Formula; Space group; System; Theory; Remark; Result; measured
C15 Mg2La; Fd-3m; Ag substituting for Mg, 1 in 16; DFT (r2SCAN); -; "lattice constant a 8.732 Å; mean distance from the doped site to its 6 nearest neighbours 3.007 Å; change in volume per atom -1.717 %"; -
(001) pyrite FeSe2 surface; -; 8.6 Å thick layer; DFT (r2SCAN); doubtful: it includes the strain energy of another functional's geometry; surface energy 0.96 J/m²; -
MgIr2O4; Fd-3m; neutral Mg vacancy, 28-atom cell, from the pure elements; DFT (LDA); doubtful: it includes the strain energy of another functional's geometry; formation energy 3.67 eV; -
(11-20) C1 Hf1 Mo1 surface; P3m1; 6.3 Å thick layer; DFT-PBE; -; surface energy 2.72 J/m²; -
TaNbN2; Amm2; neutral Ta vacancy, under +3% of biaxial strain in the (11-20) plane, 32-atom cell; DFT-PBEsol; -; density of states within about 0.4 eV of the Fermi level 0.256 states/eV per atom; -
(010) Al1 B2 N3 surface; Cc; 12.1 Å thick layer; DFT-PBEsol; -; electron affinity 2.90 eV; -
Si4GeC3; P-43m; Ga substituting for Si, 25% Ga; DFT-PBE; -; lattice constant a 4.733 Å; -
(001) As1 Co1 Li1 surface; P4/nmm; 12.3 Å thick layer; MACE-MPA-0 (machine-learned potential); -; surface energy 0.39 J/m²; -
Cd1 Se1; -; slab model of the (10-10) surface, ≈15 Å thick, Se → S substitution at the outermost Se sites; DFT-PBE; -; calculated band gap 1.14 eV; -
2H-SnS2; -; 2D slab, 4 layers thick; PBE+D3(BJ); -; cleavage energy 0.34 J/m²; -
Ba3 Ge1 O5; I4/mcm; neutral O vacancy (VO) (next to 1 Ge), 36-atom supercell, elemental reference states; DFT (LDA); -; formation energy 4.22 eV; -
Mo1 N2 W1; Pnnm; -; DFT-PBEsol; doubtful: it includes the strain energy of another functional's geometry; formation energy -0.72 eV per atom; -
Ga2AlN3; P3m1; neutral N interstitial, 36-atom cell; DFT-PBE; -; largest shift of a host atom 0.605 Å; -
(110) L10 CoPt surface; P4/mmm; 9.4 Å thick layer; DFT-PBEsol; doubtful; spin polarisation near the Fermi level -66.69 %; -
C; Fmmm; 2D slab, 4 layers thick; r2SCAN+rVV10; -; calculated band gap 0.00 eV; C (graphene, P6/mmm): band gap = 0.26 eV (film, epitaxial monolayer on SiC, substrate-induced gap)
Ge3Si3N8; R3; neutral N vacancy (next to 2 Ge and 1 Si), 28-atom cell; DFT-PBE; -; "net spin moment of the cell 1 μB; largest spin moment on one atom 0.120 μB"; -